Calculations on 1L-GeS in the SnS-type phase (in a form with the cell's two metals shifted opposite ways, on the polar form's lattice) with r2SCAN (remark: not checked against measurements) yield an energy difference ΔE relative to the polar phase of 251.57 meV per 4-atom cell.